First-principles data

formula & case & method & zero-point correction to the activation barrier [eV] & zero-point correction to the reaction energy (to the separated products) [eV] \\
\hline
(111) surface of silicon with every outermost atom terminated by a single hydrogen atom & etch step (*Si)GeHCl2 → *SiH + GeCl2(g) (GeCl2 leaving), periodic slab with a lateral area of 1.15 nm² & r2SCAN+rVV10 & -0.06 & -0.04 \\